DFT results

formula  case  theory  remark  result
Ge(100)-(2×1):H with one H per dimer atom  etch step (*Ge)2GeBr2 → the surface without it + GeBr2(g) (GeBr2 leaving; once the site has reacted with 1 HBr), 1.28 nm² slab model  HSE06-D3(BJ)//r²SCAN+rVV10  r2SCAN+rVV10 missed its lab check on desorption  reaction energy (products separated) 2.91 eV
amorphous Zr2Al2O7  reaction Al-O + HCl → Al-Cl + H-O of one molecule with one Al-O bond, at one 1.78 Å bond picked for a low transition state, with the attacked Al bonded to 4 O, and the leaving O to 1 Al and 2 Zr at angles of 93° and 104° to the bond  rev-vdW-DF2 on r²SCAN+rVV10 geometries  the same calculation in r2SCAN+rVV10 missed its lab check on reaction energies; a learned potential made the glass; other bonds change too; the search is unsure in glasses with a metal; the molecule falls apart with no barrier; the attacked bond doesn't fully break  E(product) − E(empty glass) − E(free molecule) 0.15 eV
CH2CH* → CH2* + CH* on Al-terminated Ni2Al3(10-11)  -  optB88-vdW//rev-vdW-DF2  not checked against measurements  energy of reaction with all species adsorbed separately -1.26 eV
reaction Mo((CH3)3CN)2(N(CH3)2)2* → Mo((CH3)3CN)2(CH3NCH2)(N(CH3)2)* + H* on Si-terminated Mo5Si3(110)  -  optB88-vdW//rev-vdW-DF2  this method puts whole depositions too far uphill  energy of reaction with all species adsorbed separately 0.10 eV